Formula, System, Functional, Remark, Result
"O-covered Ir(111) (0.25 ML, fcc sites, 2×2)", "surface O atom (bonded to Ir, and to Mo of the adsorbate; 0.8 Å above the adsorbate-free surface's top heavy atom) beside intact adsorbed MoF6, coverage 0.98 per nm²", PBEsol ΔSCF on r2SCAN+rVV10 geometries, "its lab check passed, but had no case like this; partly dissociated, with a bond stretched by over 18%; a bond of the surface opens", O 1s core-electron binding energy (CEBE) from E_F on a scale anchored to one measured line 530.47 eV
low-cristobalite SiO₂ (101) facet terminated by single silanols at 4.9/nm², "surface O atom (bonded to Si, and to Zn of the adsorbate; 0.3 Å below the adsorbate-free surface's top heavy atom) beside the adsorbed product of the step O-SiMe3* + ZnEt2 → O-ZnEt* + SiMe3Et (earlier: SiMe3(NMe2) binds at O-H and loses NMe2 as HNMe2), coverage 0.61 per nm²", HSE06 ΔSCF on r2SCAN+rVV10 geometries, "its lab check passed, but had no case like this; the product may have lower forms", O 1s XPS peak position on a binding-energy scale zeroed at the adsorbate-free surface's vacuum level and calibrated with one measured line 536.29 eV; O 1s chemical shift referenced to the substrate's own O 1s line -1.66 eV
bare a-InGaZnO₄, "surface O atom (bonded to Ga, Zn and In, and to Ti of the adsorbate; 1.7 Å below the adsorbate-free surface's top heavy atom) beside intact adsorbed TiCl4, coverage 0.86 per nm²", PBEsol ΔSCF on r2SCAN+rVV10 geometries, "its lab check passed, but had no case like this; one small patch, and a learned potential made the glass", O 1s XPS peak position on a binding-energy scale zeroed at the adsorbate-free surface's vacuum level and calibrated with one measured line 536.45 eV; O 1s chemical shift referenced to the substrate's own O 1s line 0.36 eV
TaN(001)/amorphous SiO₂/TaN(001) with an excess of 4.0 O atoms nm⁻², O atom (bonded to 2 Si at 1.61 to 1.63 Å with an angle of 146°; 5.3 Å into the amorphous SiO2 from the electrode's outer plane) in a stack, r2SCAN ΔSCF, atoms' shifts narrowly missed their lab check; one small model of the interface; the oxide's binding energies are probably too high, BE(O 1s) from the Fermi level after calibration against a single measured line 532.70 eV
bare a-Al₂O₃, "O atom (in OH; bonded to H, and to Al of the surface; accepting an H bond from O) of reacted H2O (split into OH (on Al) and H (on O)), coverage 0.90 per nm²", r2SCAN ΔSCF on r2SCAN+rVV10 geometries, "one small patch, and a learned potential made the glass; other products may be lower", O 1s XPS peak position on a binding-energy scale zeroed at the adsorbate-free surface's vacuum level and calibrated with one measured line 537.89 eV; O 1s chemical shift referenced to the substrate's own O 1s line 1.02 eV; initial-state O 1s chemical shift referenced to the substrate signal 0.00 eV; core-hole screening contribution to the O 1s BE shift relative to the substrate signal 1.02 eV
TiN(001)/amorphous Al₂O₃/TiN(001) with an excess of 5.2 O atoms nm⁻², O atom (bonded to 2 Al at 1.80 to 1.82 Å and 1 Ti at 1.91 Å; 2.5 Å from the defect's centre; 1.8 Å into the amorphous Al2O3 from the electrode's outer plane) at an O vacancy (1.9 Å into the amorphous Al2O3 from the electrode's outer plane) in a stack, PBEsol ΔSCF on r2SCAN geometries, "atoms' shifts narrowly missed their lab check; one small model of the interface; the stack has a lower, rebuilt form; the oxide's binding energies are probably too high", BE(O 1s) from the Fermi level after calibration against a single measured line 530.59 eV
Mo(110) with half a monolayer of O adsorbed at three-fold hollows in a (2×1) pattern, "surface O atom (bonded to 3 Mo, and to Al of the adsorbate; 0.2 Å above the adsorbate-free surface's top heavy atom) beside intact adsorbed AlCl3, coverage 0.89 per nm²", RPBE ΔSCF on r2SCAN+rVV10 geometries, "its lab check passed, but had no case like this; at best metastable, as a reacted form is lower", O 1s core-electron binding energy (CEBE) from E_F on a scale anchored to one measured line 531.07 eV
(1̄11)-oriented monoclinic HfO₂ after surface hydroxylation (2.3 × 10¹⁴ terminal and 2.3 × 10¹⁴ bridging OH groups/cm²), "surface O atom (bonded to H and 2 Hf, and to Si of the adsorbate; 0.2 Å below the adsorbate-free surface's top heavy atom) beside intact adsorbed trisilylamine, coverage 0.76 per nm²", PBEsol ΔSCF on r2SCAN+rVV10 geometries, "its lab check passed, but had no case like this", O 1s XPS peak position on a binding-energy scale zeroed at the adsorbate-free surface's vacuum level and calibrated with one measured line 537.34 eV; O 1s chemical shift referenced to the substrate's own O 1s line 2.00 eV
amorphous HfO₂ capacitor with TiN(001) electrodes, added O atom (bonded to 1 Ti at 1.89 Å and 2 Hf at 2.00 to 2.05 Å; 1.7 Å into the amorphous HfO2 from the electrode's outer plane) at interstitial O (1.7 Å into the amorphous HfO2 from the electrode's outer plane) in a stack, LAK ΔSCF on r2SCAN geometries, "atoms' shifts narrowly missed their lab check; one small model of the interface; the stack has a lower, rebuilt form; includes a wider rearrangement of the stack; atoms move off their sites; the oxide's binding energies are probably too high", BE(O 1s) from the Fermi level after calibration against a single measured line 530.47 eV
pristine ruthenium (0001) substrate, "O atom (bonded to H and C) of intact adsorbed acetic acid, coverage 0.99 per nm²", r2SCAN ΔSCF on r2SCAN+rVV10 geometries, -, O 1s core-electron binding energy (CEBE) from E_F on a scale anchored to one measured line 533.18 eV
pristine copper (111) substrate, "O atom (bonded to C; O-C 1.15 Å) of intact adsorbed tricarbonyl(1,3-cyclohexadiene)ruthenium, coverage 1.14 per nm²", RPBE ΔSCF on r2SCAN+rVV10 geometries, "its lab check passed, but had no case like this; at best metastable, as a reacted form is lower", O 1s core-electron binding energy (CEBE) from E_F on a scale anchored to one measured line 532.99 eV
hydroxyl-terminated wurtzite ZnO(0001) with bridging OH at a surface density of 5.6 nm⁻², "surface O atom (bonded to 2 H and Zn; donating an H bond to O, donating an H bond to S; 0.6 Å above the adsorbate-free surface's top heavy atom) beside reacted EtSH (split into C2H5S (on Zn) and H (on O)), coverage 0.92 per nm²", PBEsol ΔSCF on r2SCAN+rVV10 geometries, "its lab check passed, but had no case like this; the slab has an unscreened polarization field; the slab's own field lowers the top's lines by roughly 0.2 eV against the substrate's; other products may be lower", O 1s XPS peak position on a binding-energy scale zeroed at the adsorbate-free surface's vacuum level and calibrated with one measured line 535.83 eV; O 1s chemical shift referenced to the substrate's own O 1s line 2.30 eV
"hydroxylated monoclinic ZrO2(001), with 7.5 bridging OH per nm²", -, HSE06 ΔSCF on r2SCAN+rVV10 geometries, "its lab check passed, but had no case like this", "oxygen 1s ionisation energy (interior line, approx. 5 Å below the surface, relative to vacuum, calibrated against a single measured line) 535.05 eV"
"bare Si(100), with buckled dimers (p(2×2))", "O atom (in CHO2; bonded to C) of reacted HCOOH (split into CHO2 (on Si) and H (on Si)), coverage 0.85 per nm²", HSE06 ΔSCF on r2SCAN+rVV10 geometries, "other products may be lower; less sure, as electrons probably drifted into a level that the hole pulls down", O 1s XPS peak position on a binding-energy scale zeroed at the adsorbate-free surface's vacuum level and calibrated with one measured line 536.86 eV
clean (111) facet of bixbyite-structured In₂O₃, "O atom (in C2H3O2; bonded to C, and to In of the surface; one of 2 alike) of reacted acetic acid (split into C2H3O2 (on In) and H (on O)), coverage 0.56 per nm²", HSE06 ΔSCF on r2SCAN+rVV10 geometries, other products may be lower, O 1s XPS peak position on a binding-energy scale zeroed at the adsorbate-free surface's vacuum level and calibrated with one measured line 537.01 eV; O 1s chemical shift referenced to the substrate's own O 1s line 2.11 eV
pristine aluminum (111) substrate, "O atom (bonded to 3 Al of the surface) of the adsorbed product of the step MoO2Cl2 → MoOCl2* + O*, coverage 0.91 per nm²", r2SCAN ΔSCF on r2SCAN+rVV10 geometries, "its lab check passed, but had no case like this; the product may have lower forms", O 1s core-electron binding energy (CEBE) from E_F on a scale anchored to one measured line 531.03 eV
hydroxyl-covered β-Ga₂O₃(010) slab with 5.8 terminal and 5.8 bridging OH per nm² of surface, "surface O atom (bonded to 2 Ga, and to Hf of the adsorbate; 1.6 Å below the adsorbate-free surface's top heavy atom) beside the adsorbed product of the step O-H* + Hf(NEtMe)4 → O-Hf(NEtMe)3* + HNEtMe, coverage 0.73 per nm²", r2SCAN ΔSCF on r2SCAN+rVV10 geometries, "its lab check passed, but had no case like this; the product may have lower forms", O 1s XPS peak position on a binding-energy scale zeroed at the adsorbate-free surface's vacuum level and calibrated with one measured line 535.29 eV; O 1s chemical shift referenced to the substrate's own O 1s line -0.45 eV; initial-state O 1s chemical shift referenced to the substrate signal -0.34 eV; core-hole screening contribution to the O 1s BE shift relative to the substrate signal -0.11 eV
monoclinic HfO2(001) between TaN(001) electrodes, O atom (bonded to 2 Hf at 2.05 to 2.12 Å and 2 Ta at 2.27 to 2.49 Å; 1.8 Å into the monoclinic HfO2(001) from the electrode's outer plane) in a stack, r2SCAN ΔSCF, "atoms' shifts narrowly missed their lab check; one small model of the interface; the stack has a lower, rebuilt form; the oxide's binding energies are probably too high", BE(O 1s) from the Fermi level after calibration against a single measured line 531.43 eV
a-Si₃N₄ with 4.3 NH₂/nm² and 4.3 NH/nm², "O atom (bonded to Ru) of intact adsorbed RuO4, coverage 0.86 per nm²", PBEsol ΔSCF on r2SCAN+rVV10 geometries, "its lab check passed, but had no case like this; one small patch, and a learned potential made the glass; the surface is metastable, as it has a lower form; a bond of the surface opens; less sure, as electrons probably drifted into a level that the hole pulls down; about the mean of a spin-split line", O 1s XPS peak position on a binding-energy scale zeroed at the adsorbate-free surface's vacuum level and calibrated with one measured line 533.74 eV
"TiN(111) covered by 2/3 ML O + 1/3 ML OH, both on the N sites that continue the bulk lattice", "O atom (bonded to 3 Ti of the surface) of reacted OH (split into O (on Ti) and H2O (with OH from the slab, with no bond to the surface)), coverage 1.08 per nm²", r2SCAN ΔSCF on r2SCAN+rVV10 geometries, "its lab check passed, but had no case like this; an idealized termination; other products may be lower", O 1s core-electron binding energy (CEBE) from E_F on a scale anchored to one measured line 530.08 eV
"bare tetragonal SrTiO3(001), SrO-ended", surface O atom (bonded to Ti and 4 Sr; level with the surface's top heavy atom; one of 8 alike), PBEsol ΔSCF on r2SCAN+rVV10 geometries, "its lab check passed, but had no case like this; the real surface's full reconstruction is left out", "O 1s BE (vs. E_vac, one-point calibration to experiment) 531.88 eV; O 1s chemical shift referenced to the substrate's own O 1s line 0.13 eV"
fully H-covered 4H-SiC(0001) (one adatom on each surface Si site), "O atom (in HO2; bonded to O, and to Si of the surface; accepting an H bond from O) of reacted O3 (split into OH (with H from the slab, on Si) and HO2 (with H from the slab, on Si)), coverage 1.02 per nm²", HSE06 ΔSCF on r2SCAN+rVV10 geometries, "other products may be lower; less sure, as electrons probably drifted into a level that the hole pulls down", O 1s XPS peak position on a binding-energy scale zeroed at the adsorbate-free surface's vacuum level and calibrated with one measured line 538.25 eV
HfO2/SiO2 on Si(001), mean line of the regular O atoms inside the amorphous HfO2 in a stack, r2SCAN ΔSCF on HSE06 geometries, one small model of the interface; includes this model's interface dipole, "E_B(O 1s) relative to the Si VBM, calibrated with one experimental line 530.88 eV"
bare C54-TiSi2(001), "O atom (bonded to C, and to Ti of the surface) of intact adsorbed hexafluoroacetylacetone (enol), coverage 0.64 per nm²", PBEsol ΔSCF on r2SCAN+rVV10 geometries, "its lab check passed, but had no case like this; the thin slab distorts; the surface is metastable, as it has a lower form", O 1s core-electron binding energy (CEBE) from E_F on a scale anchored to one measured line 531.81 eV